First-principles data

formula; space group; method; mean Bader charge (Sc) [e]; mean Bader charge (Au) [e]; mean Bader charge (In) [e]
cubic ScAu2In; Fm-3m, #225; DFT-r2SCAN; 1.65; -1.10; 0.54